When V$_\text{Te}$ (q = 0) in strontium lead telluride SrPbTe$_2$ [I4$_1$/amd] (Te-rich) is calculated with r²SCAN+rVV10, the E$_f$ is 3.33 eV. When Cd$_3$SbI$_3$ [Cmc2$_1$] is calculated with r²SCAN+rVV10, the mass per unit volume is 5.00 g cm⁻³, the formation energy ΔE$_{cp}$ relative to the most competing phases is 38 meV/atom and the cohesive energy E$_c$ is 2.04 eV atom⁻¹. We ran r²SCAN+rVV10 on Sc$_4$GeAs$_2$Te$_4$ [P2/m] and found that its mean atomic volume is 25.8 Å³ per atom. We ran HSEsol on Ag$_2$CdGeS$_4$ [Pc] and found that its mean atomic volume is 22.4 Å³ per atom. We ran DFT (r2SCAN) on NaPO$_3$ [P$\bar{1}$] and found that its rigidity modulus is 28 GPa and its Young's modulus (Y) is 70 GPa. We ran HSEsol on Cd$_{11}$Zn$_4$AlPTe$_{15}$ [Cm] and found that its calculated band-gap energy is 1.65 eV. When a (116)-oriented Al$_3$SbP$_2$ surface [I$\bar{4}$m2] is calculated with r²SCAN+rVV10, the ionization potential is 5.43 eV. When Mg$_8$Be$_8$PbSn$_{15}$P$_{32}$ [P$\bar{4}$] is calculated with r²SCANh, the formation energy from the elements is -0.32 eV atom⁻¹.